Simulation summary

alpha-W2ZrO8, (210) surface; r2SCAN+rVV10 (remark: a learned potential puts a cut that couldn't be used 0.22 J/m² lower); semilocal electron affinity 4.44 eV; semilocal ionisation energy 8.60 eV
tetragonal AlInSb2 [P-4m2], (100) surface; r2SCAN; semilocal electron affinity 3.88 eV; semilocal ionisation energy 4.85 eV